Simulation summary

crystal; space group; theory; result
ZrNbCo4; F-43m; DFT-r2SCAN; V/N 13.4 Å³ per atom
InAlTe3; Cc; DD-r2SCANH with spin-orbit coupling; computed band gap 1.63 eV